With HSE, we obtain for manganese(III) fluoride [#221] a calculated VBM–CBM gap of 0.6 eV.